crystal	symmetry	method	E_f [eV/atom]
Ca2ScCuO6	Fm-3m	MS-PBEl	-1.97